orthorhombic Zn6Sc5La (Immm) by r2SCAN meta-GGA → plasma frequency 2.91 eV, rms Fermi velocity 2.68 ×10⁵ m/s, resistivity times mean free path 17.5 ×10⁻¹⁶ Ω m², lowest plasma frequency 2.67 eV, highest plasma frequency 3.07 eV, resistivity times mean free path along best axis 15.3 ×10⁻¹⁶ Ω m²
orthorhombic Ga3MgSc2 (Fmmm) by r2SCAN meta-GGA → plasma frequency 3.47 eV, rms Fermi velocity 4.35 ×10⁵ m/s, resistivity times mean free path 19.4 ×10⁻¹⁶ Ω m², lowest plasma frequency 3.06 eV, highest plasma frequency 3.79 eV, resistivity times mean free path along best axis 16.5 ×10⁻¹⁶ Ω m²
monoclinic Pt4Mg3Si2 (C2/m) by r2SCAN meta-GGA → plasma frequency 5.44 eV, rms Fermi velocity 8.31 ×10⁵ m/s, resistivity times mean free path 14.4 ×10⁻¹⁶ Ω m², lowest plasma frequency 4.40 eV, highest plasma frequency 6.47 eV, resistivity times mean free path along best axis 10.1 ×10⁻¹⁶ Ω m²
orthorhombic Sn3Cu2Y2 (Cmcm) by r2SCAN meta-GGA → plasma frequency 2.79 eV, rms Fermi velocity 4.88 ×10⁵ m/s, resistivity times mean free path 34.5 ×10⁻¹⁶ Ω m², lowest plasma frequency 1.93 eV, highest plasma frequency 3.27 eV, resistivity times mean free path along best axis 24.1 ×10⁻¹⁶ Ω m²
monoclinic MoHfSb4 (Cm) by r2SCAN meta-GGA → plasma frequency 0.41 eV, rms Fermi velocity 2.11 ×10⁵ m/s, resistivity times mean free path 686 ×10⁻¹⁶ Ω m², lowest plasma frequency 0.32 eV, highest plasma frequency 0.51 eV, resistivity times mean free path along best axis 483 ×10⁻¹⁶ Ω m²
tetragonal RhThSi3 (I4mm) by r2SCAN meta-GGA → plasma frequency 4.00 eV, rms Fermi velocity 5.90 ×10⁵ m/s, resistivity times mean free path 19.5 ×10⁻¹⁶ Ω m², lowest plasma frequency 2.77 eV, highest plasma frequency 4.49 eV, resistivity times mean free path along best axis 16.3 ×10⁻¹⁶ Ω m²
cubic V4TaTi (F-43m) by r2SCAN meta-GGA → plasma frequency 3.46 eV, rms Fermi velocity 1.93 ×10⁵ m/s, resistivity times mean free path 9.50 ×10⁻¹⁶ Ω m², spin polarisation of current 10 %
hexagonal Ni2AsTe2 (P6_3/mmc) by r2SCAN+rVV10 → plasma frequency 4.28 eV, rms Fermi velocity 4.94 ×10⁵ m/s, resistivity times mean free path 13.9 ×10⁻¹⁶ Ω m², lowest plasma frequency 2.44 eV, highest plasma frequency 4.95 eV, resistivity times mean free path along best axis 10.5 ×10⁻¹⁶ Ω m²
hexagonal Zr4AlC2Bi (P-6m2) by r2SCAN meta-GGA → plasma frequency 4.08 eV, rms Fermi velocity 6.46 ×10⁵ m/s, resistivity times mean free path 19.7 ×10⁻¹⁶ Ω m², lowest plasma frequency 1.55 eV, highest plasma frequency 4.87 eV, resistivity times mean free path along best axis 14.0 ×10⁻¹⁶ Ω m²
cubic Mn2CrV (Fm-3m) by r2SCAN meta-GGA → plasma frequency 4.89 eV, rms Fermi velocity 6.57 ×10⁵ m/s, resistivity times mean free path 14.0 ×10⁻¹⁶ Ω m², spin polarisation of current 100 %
orthorhombic Ag4LaCa2 (Immm) by r2SCAN meta-GGA → plasma frequency 3.97 eV, rms Fermi velocity 5.21 ×10⁵ m/s, resistivity times mean free path 17.6 ×10⁻¹⁶ Ω m², lowest plasma frequency 3.39 eV, highest plasma frequency 4.27 eV, resistivity times mean free path along best axis 14.9 ×10⁻¹⁶ Ω m²
tetragonal Ru4TaZr5 (P4/mmm) by r2SCAN meta-GGA → plasma frequency 4.32 eV, rms Fermi velocity 5.42 ×10⁵ m/s, resistivity times mean free path 14.9 ×10⁻¹⁶ Ω m², lowest plasma frequency 3.13 eV, highest plasma frequency 4.81 eV, resistivity times mean free path along best axis 11.9 ×10⁻¹⁶ Ω m²
Cr3Sn2Se6 (C2/m) by r2SCAN meta-GGA → plasma frequency 2.19 eV, rms Fermi velocity 3.53 ×10⁵ m/s, resistivity times mean free path 40.8 ×10⁻¹⁶ Ω m², lowest plasma frequency 1.57 eV, highest plasma frequency 2.87 eV, resistivity times mean free path along best axis 27.1 ×10⁻¹⁶ Ω m²
TmPtAl (Pnma) by r2SCAN meta-GGA → plasma frequency 3.78 eV, rms Fermi velocity 5.12 ×10⁵ m/s, resistivity times mean free path 19.3 ×10⁻¹⁶ Ω m², lowest plasma frequency 3.03 eV, highest plasma frequency 4.12 eV, resistivity times mean free path along best axis 16.4 ×10⁻¹⁶ Ω m²
AlB2-type TbB2 by r2SCAN meta-GGA → plasma frequency 5.31 eV, rms Fermi velocity 6.64 ×10⁵ m/s, resistivity times mean free path 11.7 ×10⁻¹⁶ Ω m², lowest plasma frequency 4.81 eV, highest plasma frequency 5.55 eV, resistivity times mean free path along best axis 10.6 ×10⁻¹⁶ Ω m²
trigonal SnIn6Ca2 (P-3m1) by r2SCAN meta-GGA → plasma frequency 4.83 eV, rms Fermi velocity 7.83 ×10⁵ m/s, resistivity times mean free path 17.6 ×10⁻¹⁶ Ω m², lowest plasma frequency 3.94 eV, highest plasma frequency 5.22 eV, resistivity times mean free path along best axis 15.3 ×10⁻¹⁶ Ω m²
tetragonal Ir3RhY2P4 (P-4m2) by r2SCAN meta-GGA → plasma frequency 3.53 eV, rms Fermi velocity 4.21 ×10⁵ m/s, resistivity times mean free path 18.9 ×10⁻¹⁶ Ω m², lowest plasma frequency 2.91 eV, highest plasma frequency 3.81 eV, resistivity times mean free path along best axis 16.7 ×10⁻¹⁶ Ω m²
cubic CuRuYLa (F-43m) by r2SCAN meta-GGA → plasma frequency 4.70 eV, rms Fermi velocity 5.25 ×10⁵ m/s, resistivity times mean free path 12.2 ×10⁻¹⁶ Ω m²
monoclinic RhPdSr2O6 (C2/m) by r2SCAN meta-GGA → plasma frequency 0.96 eV, rms Fermi velocity 1.57 ×10⁵ m/s, resistivity times mean free path 110 ×10⁻¹⁶ Ω m², lowest plasma frequency 0.31 eV, highest plasma frequency 1.28 eV, resistivity times mean free path along best axis 73.0 ×10⁻¹⁶ Ω m²
hexagonal Sc3N2S (P6_3/mmc) by r2SCAN meta-GGA → plasma frequency 3.48 eV, rms Fermi velocity 5.35 ×10⁵ m/s, resistivity times mean free path 21.8 ×10⁻¹⁶ Ω m², lowest plasma frequency 0.71 eV, highest plasma frequency 4.23 eV, resistivity times mean free path along best axis 14.8 ×10⁻¹⁶ Ω m²
LaRhS (P-6m2) by r2SCAN meta-GGA → plasma frequency 1.34 eV, rms Fermi velocity 3.96 ×10⁵ m/s, resistivity times mean free path 113 ×10⁻¹⁶ Ω m², lowest plasma frequency 0.95 eV, highest plasma frequency 1.50 eV, resistivity times mean free path along best axis 91.5 ×10⁻¹⁶ Ω m²
ScAgGa4 (Immm) by r2SCAN meta-GGA → plasma frequency 5.76 eV, rms Fermi velocity 8.16 ×10⁵ m/s, resistivity times mean free path 13.4 ×10⁻¹⁶ Ω m², lowest plasma frequency 4.80 eV, highest plasma frequency 6.49 eV, resistivity times mean free path along best axis 11.8 ×10⁻¹⁶ Ω m²
rhombohedral ordered MgHf0.5Ti0.5 (R3m) by r2SCAN meta-GGA → plasma frequency 3.05 eV, rms Fermi velocity 3.92 ×10⁵ m/s, resistivity times mean free path 21.6 ×10⁻¹⁶ Ω m², lowest plasma frequency 1.90 eV, highest plasma frequency 3.49 eV, resistivity times mean free path along best axis 16.7 ×10⁻¹⁶ Ω m²
orthorhombic NpCeN3 (Pnma) by r2SCAN meta-GGA → plasma frequency 0.62 eV, rms Fermi velocity 0.76 ×10⁵ m/s, resistivity times mean free path 113 ×10⁻¹⁶ Ω m², lowest plasma frequency 0.59 eV, highest plasma frequency 0.66 eV, resistivity times mean free path along best axis 96.6 ×10⁻¹⁶ Ω m²